| compound | symmetry | theory | remark | RbLiZnSe2–RbLiCdSe2 mixing energy (I-4m2 endmembers as reference) [meV per atom] |
|---|---|---|---|---|
| Rb2Li2ZnCdSe4 | C222 | WC | doubtful: it includes the strain energy of another functional's geometry | -2.886 |